Computed values

According to GGA-PBEsol, a neutral Cl-on-Br antisite in Rb2MnCl5Br (space group I4mm) (36-atom cell) has a net spin magnetisation per cell of 12 μ_B and a largest local spin magnetic moment μ_spin of 2.864 μ_B. In the lab, Y2O3 (cubic, Ia-3) shows a mean surface energy of 1.66 J/m² (surface enthalpy). At the CHGNet 0.3.0 (machine-learned potential) level, the (001) surface of Gd2S3-type Y2O3 (space group Pnma) (12.8 Å film) shows a γ_surf of 1.33 J m⁻². At the DSH level, Al substituting for In (site 1 of 2) in monoclinic InVO4 (space group C2/m) (1 in 4) shows a calculated largest gap near E_F of 6.048 eV and a calculated HOMO-LUMO energy gap ΔE_HL of 6.048 eV. In experiments on Ti2Pd (I4/mmm), a = 3.09, c = 10.084 Å (C11b). According to r²SCAN, MoSi2-type Ti2Pd (space group I4/mmm) has a lattice parameter a of 3.101 Å and a cell parameter along the c axis of 9.937 Å. According to PBEsol+U, a neutral missing Co atom in Ca3CoMnO6 (space group R-3c) (44-atom supercell) has a net spin magnetisation per cell of 23 μ_B and a largest local spin magnetic moment μ_spin of 2.946 μ_B. According to GGA-PBEsol, the (001) face of CuZn2P2O8 (space group P-1) (12.3 Å thick layer) has an electron affinity χ of 6.37 eV. At the HSE06+D3 level, a sheet of CdHgAsBr (space group Pmma) (2 layers) shows a calculated direct gap E_g,dir of 2.084 eV. At the r²SCAN level, Sn3Ge4Si5 (space group Pm) shows a lattice parameter a of 7.111 Å, a b-axis length of 4.101 Å and a cell parameter along the c axis of 10.05 Å. According to r²SCAN, a neutral native B interstitial in PbB2ZrO6 (space group R-3) (30-atom supercell, referenced to the pure elements) has a defect formation energy of 3.73 eV. At the HSE06 level, Bi on the Te site (site 5 of 7) in MgCd5HgTe7 (space group P1) (1 in every 14 substituted) (remark: doubtful: it includes the strain energy of another functional's geometry) shows a substitutional energy of 2.28 eV. At the r²SCAN level, Mn substituting for Cu (site 2 of 2) in Rb2Cu2TiTe4 (space group C222) (1 in 8) shows a lattice parameter a of 6.148 Å, a b-axis length of 14.83 Å, a cell parameter along the c axis of 6.176 Å, a ⟨d⟩ from the doped site to its 4 NNs of 2.713 Å and a change in cell volume per atom of 0.985 %. According to r²SCAN, a neutral native La interstitial in La2Au3Al4Si2 (space group Cmmm) (33-atom supercell) has an average DOS within approximately ±0.4 eV of the Fermi level of 0.303 states/eV per atom. At the optB86b-vdW level, the (110) surface of AgAl3 (space group P4/nmm) (10.2 Å film) shows an average DOS within approximately ±0.2 eV of the Fermi level of 0.475 states/eV per atom. According to PET-MAD-S 1.6 (machine-learned potential), MgTiZn2 (space group Fm-3m) has a lowest optical-branch frequency at the BZ center (negative for an imaginary mode) of 125.3 cm-1. At the OFR2 level, the (101) face of Mg4GaSn (space group P4/mmm) (15.2 Å thick layer) (remark: doubtful) shows an average DOS within approximately ±0.2 eV of the Fermi level of 0.385 states/eV per atom. At the r2SCAN+D3(BJ)-ATM level, a neutral Al vacancy (site 5 of 5) in Al5As2Sb3 (space group R3m) (40-atom cell) shows a calculated largest gap near E_F of 0.447 eV and a calculated HOMO-LUMO energy gap ΔE_HL of 0.000 eV.